Computed values

We ran r2SCAN meta-GGA on Ba2AuCu (space group P4/mmm) and found that its resistivity ρ at 300 K is 29 μΩ cm. We ran DFT (PBEsol) on La4O9Sc2 (space group P3m1) (remark: doubtful) and found that its electron band mass is 1.53 m_e. When CoIn (space group Pm-3m) is calculated with AM05, the total magnetic moment per atom is 0.1 μ_B/atom. We ran DFT (PBEsol) on CuLiSc2Se4 (space group I-42m) and found that its lowest ω_opt(Γ) (< 0 if imaginary) is 51.00 cm^-1.